Computed values

* OH on clean NiO(100), not dissociated, surface concentration 0.73E14 cm-2: r2SCAN+rVV10 (remark: the gap nearly closes, so it's sensitive to the cell and method; no Hubbard U) closest bonding distance of adsorbate O to surface Ni 1.82 Å, largest Δr(O–H) upon adsorption -0.007 Å